Calculated properties

| formula | symmetry | case | method | remark | result |
|---|---|---|---|---|---|
| MgCd₂ZnS₄ | P4̄2m, No. 111 | - | HSE | - | mean electron effective mass 0.20 m_e |
| Cu2GeAs2 | I-42d | - | r²SCAN | - | lattice constant a 6.700 Å; lattice constant c 8.283 Å; density 6.245 g/cm³; mean distance to the nearest neighbour 2.399 Å |
| InGaPAs | Cm, No. 8 | uniaxially strained by +2% along [001] | r²SCAN | - | longest distance from In to its first shell of neighbours 2.635 Å; mean transverse strain -0.479 % |
| In₅P₂Bi₂Sb | C2, No. 5 | - | MACE-MPA-0 (machine-learned potential) | without LO-TO splitting | highest zone-center phonon frequency 283 cm-1 |
| HfTiGe₂O₈ | I4̄, No. 82 | (001) plane strained biaxially by -0.8% | r²SCAN | - | onset of strong absorption (10 per μm) 3.251 eV; reflectance at 589 nm 16.21 %; refractive index at 589 nm 2.348; extinction coefficient at 589 nm 0.000; refractive index at 193 nm 2.332; extinction coefficient at 193 nm 1.125 |
| InGa₃AsSb₃ | P3m1, No. 156 | - | rSCAN | doubtful: it includes the strain energy of another functional's geometry | formation energy -0.2 eV/atom |
| ZrTi₆C₂N₅ | Cm, No. 8 | [010] axis strained by -3%, remaining dimensions unchanged | r²SCAN | - | mean distance to the nearest neighbour 2.089 Å; shortest distance from Ti to its first shell of neighbours 2.067 Å; longest distance from Ti to its first shell of neighbours 2.270 Å |
| Cu₂BiMnSe₄ | I4̄2m, No. 121 | - | MACE-MPA-0 (machine-learned potential) | - | elastic constant C44 4.96 GPa; Poisson's ratio (Hill average) 0.424; longitudinal speed of sound in a polycrystal 3.037 km/s; transverse speed of sound in a polycrystal 1.104 km/s; elastic Debye temperature 126.9 K |
| NiPtAu₂Ag₄ | Pm, No. 6 | (001) plane strained biaxially by +3% | GGA-PBEsol | - | calculated band gap 0.0 eV |
| VAu₃ | Pm3̄m, No. 221 | using the VPt₃ cell parameters | HSE | - | net magnetic moment 0.9 μB/atom |
| Hf₂GeSiO₈ | P4̄m2, No. 115 | (001) plane strained biaxially by +1% | PET-MAD-S 1.6+D3(BJ) (machine-learned potential) | - | volume 12 Å³/atom |
| C₄H₄As₈ | P2₁/c, No. 14 | under an applied pressure of 8 GPa | r²SCAN | - | volume 14 Å³/atom |